B2 W3 (P4/mbm), V<sub>W</sub><sup>0</sup> (6-fold site), simulation box of 30 atoms by GGA-PBEsol => D(E) averaged from about 0.4 eV below to about 0.4 eV above E<sub>F</sub> 0.418 states/eV per atom
Se8 Sn2 Ta1 V1 (P-1) by HSE06+D3(BJ) (remark: doubtful: the average over energy may be far from the value at the Fermi level itself, and can even change the other way) => D(E) averaged from about 0.4 eV below to about 0.4 eV above E<sub>F</sub> 0.114 states/eV per atom
Ru1 V11 (Immm) by r²SCAN+SOC => D(E) averaged from about 0.4 eV below to about 0.4 eV above E<sub>F</sub> 1.296 states/eV per atom
β-molybdenum digermanide (I4/mmm) by SOGGA => D(E) averaged from about 0.4 eV below to about 0.4 eV above E<sub>F</sub> 0.252 states/eV per atom
C5 Nb1 Zr5 (C2/m), Mo<sub>Zr</sub> (site 1 of 3), 1/15 substitution by GGA-PBEsol (remark: doubtful: it relaxed to a cell whose proportions differ from the given one's by over 8%) => D(E) averaged from about 0.4 eV below to about 0.4 eV above E<sub>F</sub> 0.357 states/eV per atom
Cr1 Mo1 N4 Ta2 (P-6m2), vanadium incorporated on the Cr sublattice, 1/4 substitution by GGA-PBEsol => D(E) averaged from about 0.4 eV below to about 0.4 eV above E<sub>F</sub> 0.383 states/eV per atom
B2 Co3 Lu1 (P6/mmm), Zr<sub>Lu</sub>, 1/6 substitution by GGA-PBEsol => D(E) averaged from about 0.4 eV below to about 0.4 eV above E<sub>F</sub> 0.595 states/eV per atom
Mn1 S6 Sc3 (R3) by HSE => D(E) averaged from about 0.4 eV below to about 0.4 eV above E<sub>F</sub> 0.239 states/eV per atom, spin polarisation near the Fermi level 99.19 %, maximum spin magnetic moment on a single atom 4.150 μ_B
Ni5SbGe2S8 (I-4m2), far pair by OFR2 => D(E) averaged from about 0.4 eV below to about 0.4 eV above E<sub>F</sub> 0.701 states/eV per atom
Mg4IrZn (I4/mcm), Co substituting for Ir, 1 in 8 by GGA-PBEsol => D(E) averaged from about 0.4 eV below to about 0.4 eV above E<sub>F</sub> 0.426 states/eV per atom
Pb1 S6 Ta3 (P6<sub>3</sub>/mcm), Pb<sub>S</sub><sup>0</sup>, simulation box of 40 atoms by SOGGA => D(E) averaged from about 0.4 eV below to about 0.4 eV above E<sub>F</sub> 0.330 states/eV per atom
Cu2 Ga2 Ni1 Pd1 Zr2 (P-4m2), V<sub>Cu</sub><sup>0</sup> (8-fold site), simulation box of 32 atoms by optB88-vdW => D(E) averaged from about 0.4 eV below to about 0.4 eV above E<sub>F</sub> 0.465 states/eV per atom
Al1 Mn1 V4 (P4/mmm), Zr<sub>V</sub> (next to 4 Al, 1 Mn and 9 V), 1/16 substitution by r²SCAN => D(E) averaged from about 0.4 eV below to about 0.4 eV above E<sub>F</sub> 0.991 states/eV per atom
Bi1 Co1 La2 Zn1 (P4/mmm) by GGA-PBEsol => D(E) averaged from about 0.4 eV below to about 0.4 eV above E<sub>F</sub> 0.452 states/eV per atom
Cu4 Pt1 Ta1 (F-43m), Ni<sub>Cu</sub>, 1/16 substitution by SOGGA => D(E) averaged from about 0.4 eV below to about 0.4 eV above E<sub>F</sub> 0.465 states/eV per atom
C1 Ge2 Si1 (R3m), Si<sub>C</sub><sup>0</sup>, simulation box of 28 atoms by r²SCAN => D(E) averaged from about 0.4 eV below to about 0.4 eV above E<sub>F</sub> 0.087 states/eV per atom
Al4 Au3 Ge1 La2 (C222), Si<sub>Al</sub> (site 3 of 3), 1/12 substitution by HISS => D(E) averaged from about 0.4 eV below to about 0.4 eV above E<sub>F</sub> 0.290 states/eV per atom
Al4 Cu1 Ni3 (Pmmm) by r²SCAN+SOC => D(E) averaged from about 0.4 eV below to about 0.4 eV above E<sub>F</sub> 0.328 states/eV per atom
Mo4C3Si (Pmm2) by r²SCAN+SOC => D(E) averaged from about 0.4 eV below to about 0.4 eV above E<sub>F</sub> 0.348 states/eV per atom
Al4 Au3 Ca2 Mg1 (C222), Ga<sub>Al</sub> (site 1 of 3), 1/12 substitution by OFR2 => D(E) averaged from about 0.4 eV below to about 0.4 eV above E<sub>F</sub> 0.486 states/eV per atom
In2PAs (P4/mmm), Sb substituting for As, 1 in 8 by r²SCAN => D(E) averaged from about 0.4 eV below to about 0.4 eV above E<sub>F</sub> 0.493 states/eV per atom
Nb5 Ru3 (P4/mmm) by r²SCAN+rVV10 => D(E) averaged from about 0.4 eV below to about 0.4 eV above E<sub>F</sub> 1.072 states/eV per atom
Ag4 As3 Sb1 Sr2 (P-4m2), Sb<sub>i</sub><sup>0</sup>, simulation box of 30 atoms by r²SCAN => D(E) averaged from about 0.4 eV below to about 0.4 eV above E<sub>F</sub> 0.222 states/eV per atom
D03-ordered triiron aluminide, Ir<sub>Fe</sub> (next to 8 Fe), 1/24 substitution by MS1 => D(E) averaged from about 0.4 eV below to about 0.4 eV above E<sub>F</sub> 0.842 states/eV per atom, spin polarisation near the Fermi level -46.67 %, net μ<sub>spin</sub> per cell 54.82 μ_B, maximum spin magnetic moment on a single atom 2.526 μ_B
Mg1 Mo1 O4 Sc1 (Imma) by rev-vdW-DF2 => D(E) averaged from about 0.4 eV below to about 0.4 eV above E<sub>F</sub> 0.380 states/eV per atom
Ca2 S6 Y3 (C2/m), Ca<sub>Y</sub><sup>0</sup> (site 1 of 2), simulation box of 33 atoms by HSE => D(E) averaged from about 0.4 eV below to about 0.4 eV above E<sub>F</sub> 0.177 states/eV per atom
Ba2SrAg6 (P-31m), neutral Ag vacancy, 27-atom cell by HSE => D(E) averaged from about 0.4 eV below to about 0.4 eV above E<sub>F</sub> 0.372 states/eV per atom
Hg1 Pb1 Sn2 Te4 (P2/m) by HSEsol => D(E) averaged from about 0.4 eV below to about 0.4 eV above E<sub>F</sub> 0.253 states/eV per atom
Ag1 Au4 (C2/m), In<sub>Au</sub>, 1/24 substitution by r²SCAN => D(E) averaged from about 0.4 eV below to about 0.4 eV above E<sub>F</sub> 0.268 states/eV per atom
Au1 Hf4 S8 (I-4m2), Au<sub>Hf</sub><sup>0</sup>, simulation box of 26 atoms by GGA-PBEsol => D(E) averaged from about 0.4 eV below to about 0.4 eV above E<sub>F</sub> 0.203 states/eV per atom
Ge1 Si2 Ti5 (Fmmm), Ge<sub>Ti</sub><sup>0</sup> (14-fold site), simulation box of 32 atoms by r²SCAN => D(E) averaged from about 0.4 eV below to about 0.4 eV above E<sub>F</sub> 0.857 states/eV per atom
C9 Ru1 Ta17 (R3m) by HSE => D(E) averaged from about 0.4 eV below to about 0.4 eV above E<sub>F</sub> 0.246 states/eV per atom